Within ωB97M-V/SMD//B3LYP-D4, aqueous [B(OH)F2-OSiH3]⁻ (before any attack on the bond shown by the dash) (remark: continuum solvation is poor at so high a charge) is found to have a B-O Wiberg bond order (bond to the leaving group) of 0.78, an intrinsic atomic orbital charge on the central B of 1.00 e, an intrinsic atomic orbital charge on the leaving O of -0.93 e, a HOMO energy of -10.496 eV and a LUMO energy (may be a diffuse state) of 0.838 eV.

Within ωB97M-V//ωB97X-D3(BJ), electron-impact cracking of CF₂Br gas to CFBr⁺ + F + 2e⁻ (remark: not checked against measurements) is found to have a thermochemical threshold energy at 0 K of 13.83 eV.

An O atom (neighbours Ga at 1.85 Å (which has 4 O), Zn at 1.89 Å (4 O), In at 2.10 Å (5 O)) in InGaZnO₄ in a low-density amorphous state at 5.53 g/cm³ (defect-free, quenched sample 3) was studied in LAK ΔSCF on r2SCAN geometries (remark: not checked against measurements; a learned potential made the glass), where its core-level O 1s binding-energy shift (relative to its element's mean in the defect-free film) equals -0.18 eV.

the Zr + Au system (two neutral atoms in free space) (lowest electronic state found, classical scattering by the repulsive part of the potential, by centre-of-mass energy) was studied in scalar-relativistic ωB97M-V (remark: not checked against measurements), where its momentum-transfer cross section (at 100 eV) equals 5.15 Å², its momentum-transfer cross section (at 300 eV) equals 3.39 Å², its momentum-transfer cross section (at 1000 eV) equals 1.99 Å² and its momentum-transfer cross section (at 3000 eV) equals 1.11 Å².

the aqueous oxidation of the Si-Si bond of SiH2(SiH3)-SiH3 (a cluster model of silicon) by Br2 (3 further explicit waters, etchant at 1 mol/L, one-step oxidation) was studied in LC-ωPBE-D3(BJ)/SMD//B3LYP-D4 (remark: this method missed its lab check), where its Gibbs energy of the reactant complex relative to the separated reactants (25 °C) equals 27.3 kJ/mol, its Gibbs energy of the transition state relative to the separated reactants (Si-Br forms, Si-O forms, Si-Si breaks and Br-Br breaks, 25 °C) equals 98.6 kJ/mol and its Gibbs energy of the product complex relative to the separated reactants (25 °C) equals -280.4 kJ/mol.

Within RPBE, C replacing Au (CAu) in Al₂Au in No. 225 (remark: not checked against measurements) is found to have a formation energy relative to that of C's most stable site (extreme Au-rich limit, where a native defect costs no energy) of 0.60 eV, a formation energy relative to that of C's most stable site (extreme Al-rich limit, where a native defect costs no energy) of 0.00 eV and a formation energy relative to that of C's most stable site (chemical potentials midway between their two extremes) of 0.00 eV.

interstitial O in a non-crystalline In-Ga-Zn mixed oxide (In:Ga:Zn = 1:4:1 by moles of metal) (at a site where it rests at charge 0 as a peroxide ion, with O bonded to Ga at 1.92 Å, Ga at 1.95 Å, and O bonded to Ga at 2.03 Å, Zn at 2.06 Å) was studied in r2SCAN (remark: a learned potential made the glass; not checked against measurements, and a related check on crystals missed; a single hole may be bound too weakly; one site in one model), where its transition level below conduction band (0/-1) equals 0.63 eV, its transition level below conduction band (-1/-2) equals 0.94 eV, its transition level above valence band (0/-1) equals 1.26 eV and its transition level above valence band (-1/-2) equals 0.95 eV.

Within r2SCAN, Al vacancy in RhAl in Pm-3m (remark: not checked against measurements) is found to have a migration volume of 6.8 Å³, a Vineyard attempt frequency of 2.9 THz and a magnitude of the saddle's imaginary frequency of 6.2 THz.

the V + Mn system (two neutral atoms in free space) (lowest electronic state found, head-on collision, by centre-of-mass energy) was studied in scalar-relativistic PBE0 (remark: not checked against measurements), where its distance of closest approach (at 1 eV) equals 1.511 Å, its distance of closest approach (at 3 eV) equals 1.389 Å, its distance of closest approach (at 10 eV) equals 1.234 Å, its distance of closest approach (at 30 eV) equals 1.074 Å, its distance of closest approach (at 100 eV) equals 0.870 Å and its distance of closest approach (at 300 eV) equals 0.686 Å.

Within HSE06, an interstitial Sc atom (Scᵢ) in diamond cubic Si (charge +2, spin 1/2, about C3v symmetry, nucleus: Si with 4 Si at 2.33 to 2.35 Å, 4.82 Å from the atom with the most spin) is found to have a net spin on the atom (in its Voronoi cell) of 0.001 electrons, a net s spin on the atom (in its PAW sphere) of 0.002 electrons and a net p spin on the atom (in its PAW sphere) of -0.001 electrons.

Within LDA, Cd-doped wurtzite ZnO with Cd on 4.17% of cation sites (stress-free, one quasi-random Zn46Cd2O48 cell, uniform polarization reversal through the layered hexagonal structure) (remark: the same calculation in r2SCAN+rVV10 missed its lab check; real films switch at far lower fields) is found to have an intrinsic coercive field from the path's steepest slope (forward) of 20.2 MV/cm and an intrinsic coercive field from the path's steepest slope (backward) of 20.1 MV/cm.

the gas-phase reaction MoCpEt(CO)3 + H2 → MoCpH(CO)3 + C2H6 was studied in transition-state theory on ωB97M-V//PBE0-D3(BJ) (remark: not checked against measurements; oxidative addition wasn't searched), where its log10 of the rate per molecule in s⁻¹ under 100 Pa of the co-reactant (200 °C) equals -17.3, its log10 of the rate per molecule in s⁻¹ under 100 Pa of the co-reactant (300 °C) equals -13.4 and its log10 of the rate per molecule in s⁻¹ under 100 Pa of the co-reactant (400 °C) equals -10.8.